Computed values

We ran r2SCAN on Ca6Zn5Ge in Cmmm, orthorhombic and found that its CIELAB lightness L* is 80, its CIELAB a* (+ red, − green) is 2, its CIELAB b* is 1 and its colour coordinate C* (CIELAB) is 2.

When Ni4In3Ga2 in C2/m, monoclinic is calculated with r2SCAN, the position of the reflectivity dip is 410 nm and the reflectance at the dip minimum is 46 %.

When K3TlS3 in C2/m, monoclinic is calculated with r2SCAN+rVV10, the volume is 31 Å³ per atom.

We ran r2SCAN+rVV10 on CsBiMgI6 in P312, trigonal and found that its conduction-band density-of-states effective mass is 2.4 m0, its effective density of states in the conduction band at room temperature is 9.6e+19 cm^-3, its energy separation between the two lowest conduction bands is 0.17 eV, its effective mass (holes) is 6.9 m0, its mh* (DOS) is 16 m0 and its valence band effective density of states Nv at room temperature is 1.6e+21 cm^-3.

When Sc3Ni11Si4 in P63/mmc is calculated with r2SCAN, the formation enthalpy is -0.6 eV per atom.

We ran r2SCAN on Ba2NiAu6Ge in R-3m, rhombohedral and found that its ρ × λ (worst axis) is 23.2 ×10⁻¹⁶ Ω m².

When CoZnAs in P4/nmm, tetragonal is calculated with r2SCAN, the ρ × λ (worst axis) is 83.3 ×10⁻¹⁶ Ω m².

We ran r2SCAN on Hf8Co3Cu in C222 and found that its D(EF) is 0.78 per eV per atom.